[r²SCAN+rVV10] triclinic AgAu2F12 (silver gold fluoride) in P-1: elastic constant (C45) = -2.0 GPa, elastic constant (C46) = -1.8 GPa, elastic constant (C56) = -2.5 GPa
[DFT-r2SCAN] monoclinic Sc-Pd-Zn compound Sc2Pd2Zn3 in C2/m: mean Bader charge (Sc) = 1.58 e, mean Bader charge (Pd) = -1.32 e, mean Bader charge (Zn) = -0.18 e